Cd4HgSTe4 [R3m], +1.6% biaxial strain in the (0001) plane, other dimensions held / PBEsol / strain energy Es: 4.953 meV per atom / mean in-plane normal stress in the tension-positive convention: 1.488 GPa
BaAsF [Cmcm], +1% biaxial strain in the (001) plane / PBEsol / strain energy Es: 1.433 meV per atom / mean in-plane normal stress in the tension-positive convention: 0.990 GPa
AgCNS [R3m], +0.5% uniaxial strain along [1-100] / LDA / strain energy Es: 0.007 meV per atom / σ_uniaxial (tensile > 0): 0.059 GPa
ZrMgN2 [R-3m], -1% biaxial strain in the (0001) plane / r2SCAN / strain energy Es: 4.026 meV per atom / mean in-plane normal stress in the tension-positive convention: -5.459 GPa